DFT results

According to HSE06, Sr3TeO4I2 (space group Amm2) has a theoretical energy band gap of 4.25 eV.
At the the study of adsorption in HSE06+D4 (starting from r²SCAN's structures) level, a (11-20)-oriented surface of Ti$_{2}$NbMo$_{2}$ (space group R-3m) shows an O adsorption energy (HSE06+D4) of -3.06 eV.
According to r2SCAN, CaGa$_{2}$P$_{2}$ (space group P6$_{3}$/mmc) has an E$_{form}$ of the lowest-energy stoichiometric antisite pair of 3.23 eV.
According to r²SCAN+rVV10, triclinic BiTaO$_{4}$ has a formation energy of -2.47 eV atom⁻¹.